3C-SiC (F-43m, no. 216), Fe-on-Si substitution (Fe_Si), 3C polytype, charge +1, spin 1/2, about D2d symmetry, nucleus: C with 4 Si at 1.88 to 1.89 Å, 3.62 Å from the atom with the most spin, mean of 4 alike by DFT-HSE06 (remark: the ground state is unsure; may be spin-contaminated) => smallest-magnitude principal component of the carbon-13 HFC tensor 0.68 MHz, A(¹³C) principal value (second largest in magnitude) 0.98 MHz, ¹³C hyperfine tensor eigenvalue with the largest absolute value 3.18 MHz, core contribution to A_iso(¹³C) 0.02 MHz
C (Fd-3m, no. 227), Ge–O complex (Ge_C–O_C), charge -1, spin 1/2, about C1 symmetry, nucleus: C with 4 C at 1.52 to 1.55 Å, 2.29 Å from the atom with the most spin by DFT-HSE06 => smallest-magnitude principal component of the carbon-13 HFC tensor 52.4 MHz, A(¹³C) principal value (second largest in magnitude) 52.5 MHz, ¹³C hyperfine tensor eigenvalue with the largest absolute value 67.4 MHz, core contribution to A_iso(¹³C) -3.85 MHz
alpha-Al2O3 (R-3c, no. 167), C–Zr complex (C_Al–Zr_Al), charge -1, spin 1/2, about C1 symmetry, nucleus: C with 1 O at 1.28 Å and 1 Zr at 2.24 Å, part of the defect and with the most spin by DFT-HSE06 (remark: this charge is never the stable one) => smallest-magnitude principal component of the carbon-13 HFC tensor 106 MHz, A(¹³C) principal value (second largest in magnitude) 114 MHz, ¹³C hyperfine tensor eigenvalue with the largest absolute value 349 MHz, core contribution to A_iso(¹³C) -87.0 MHz